| Compound | Symmetry | System | Functional | Result |
|---|---|---|---|---|
| CoCu5 | P4/mmm | +1.5% uniaxial deformation along [001] | optB88-vdW | D(E) averaged from about 0.2 eV below to about 0.2 eV above EF 0.571 states/eV per atom; near-EF spin polarization -47.31 %; maximum spin magnetic moment on a single atom 1.588 μB |
| Na4Br2IClF4 | Amm2 | - | HSE06 hybrid DFT | calculated band-gap energy 3.12 eV |